Calculated properties

r²SCAN gives Ca4Rh (I41/amd) a volume-specific absorption cross-section σ_abs/V of a small sphere in H₂O (400–700 nm) of 42 μm²/μm³ and a volume-specific absorption cross-section σ_abs/V of a small sphere in H₂O (700–1350 nm) of 7.3 μm²/μm³.
r²SCAN predicts that BaAu2Ge2 (I4/mmm) has a volume-specific absorption cross-section σ_abs/V of a small sphere in H₂O (400–700 nm) of 15 μm²/μm³ and a volume-specific absorption cross-section σ_abs/V of a small sphere in H₂O (700–1350 nm) of 8.9 μm²/μm³.